MgSiS3 (space group Cm), at 1.5 GPa; rVV10; theoretical smallest valence-to-conduction band gap at the same k-point 1.624 eV